{"formula": "bare W(110)", "case": "reaction Hf(NMe2)4 → C8H23HfN4* + H* (by C-H scission; Hf(NMe2)4 = tetrakis(dimethylamido)hafnium) at a full inhibitor layer of butylsilane (bound by SiH3(nBu) → SiC4H11* + ½ H2; 4.7 per nm²), 1.48 nm² cell", "xc": "optB88-vdW//r2SCAN+rVV10", "remark": "not checked against measurements", "transition-state level, with the zero of energy at the separated reactants [eV]": 1.89, "ΔE‡ (from the adsorbed state) [eV]": 2.74, "ΔE_TS, inhibited minus uninhibited surface, each at its best site [eV]": 4.81}
{"formula": "amorphous SiO2 with 4.1 OH per nm²", "case": "reaction O-H* + LaCp3 → O-La(C5H5)2* + CpH (LaCp3 = tris(cyclopentadienyl)lanthanum) at a full inhibitor layer of (dimethylamino)trimethylsilane (bound by SiMe3(NMe2) + H* → SiC3H9* + C2H7N; 2.8 per nm²), 1.45 nm² cell", "xc": "HSE06-D3(BJ)//r2SCAN+rVV10", "remark": "not checked against measurements; a spectator ligand has slipped on or left its metal; one patch of a glass that a learned potential made; the slab has a lower form", "transition-state level, with the zero of energy at the separated reactants [eV]": 2.20, "ΔE_TS, inhibited minus uninhibited surface, each at its best site [eV]": 3.02, "reaction energy from the separated reactants to the adsorbed products [eV]": 1.71}
{"formula": "bare Cu(110)", "case": "reaction [C6H6N]* + MoCl5 → Cl* + [C6H6N]MoCl4* at a full inhibitor layer of aniline (bound by aniline → C6H6N* + ½ H2; 3.7 per nm²), 1.08 nm² cell", "xc": "rev-vdW-DF2//r2SCAN+rVV10", "remark": "not checked against measurements; a lower path may exist; an unconfirmed saddle", "transition-state level, with the zero of energy at the separated reactants [eV]": -0.21}
{"formula": "clean (0001) surface of ruthenium", "case": "reaction HfCp(NMe2)3 → C11H22HfN3* + H* (by C-H scission; HfCp(NMe2)3 = (cyclopentadienyl)tris(dimethylamido)hafnium) at a full inhibitor layer of benzenethiol (bound by PhSH → C6H5S* + ½ H2; 1.9 per nm²), slab cell with a surface area of 1.57 nm²", "xc": "rev-vdW-DF2//r2SCAN+rVV10", "remark": "not checked against measurements; the inhibitors move aside, over an unknown barrier", "transition-state level, with the zero of energy at the separated reactants [eV]": 0.52, "ΔE‡ (from the adsorbed state) [eV]": 1.29, "ΔE_TS, inhibited minus uninhibited surface, each at its best site [eV]": 2.86, "reaction energy from the separated reactants to the adsorbed products [eV]": -0.09}
{"formula": "a-HfO2 with a surface OH coverage of 6.7 per nm²", "case": "reaction O-H* + HfCl4 → O-HfCl3* + HCl at a full inhibitor layer of 1,2-ethanedithiol (bound by ethanedithiol + OH* → C2H5S2* + H2O; 3.3 per nm²), slab cell with a surface area of 1.19 nm²", "xc": "optB88-vdW//r2SCAN+rVV10", "remark": "not checked against measurements; an unconfirmed saddle; one patch of a glass that a learned potential made", "transition-state level, with the zero of energy at the separated reactants [eV]": 0.00, "ΔE‡ (from the adsorbed state) [eV]": 1.21, "ΔE_TS, inhibited minus uninhibited surface, each at its best site [eV]": 1.49}
{"formula": "clean TiN(100)", "case": "reaction MoCl5 → MoCl4* + Cl* at a full inhibitor layer of CF3C2H4SH (bound by CF3C2H4SH → C3H4SF3* + ½ H2; 5.6 per nm²), slab cell with a surface area of 1.78 nm²", "xc": "rev-vdW-DF2//r2SCAN+rVV10", "remark": "not checked against measurements; the top may be a constrained point on the way into the layer", "transition-state level, with the zero of energy at the separated reactants [eV]": 4.96, "ΔE_TS, inhibited minus uninhibited surface, each at its best site [eV]": 9.79}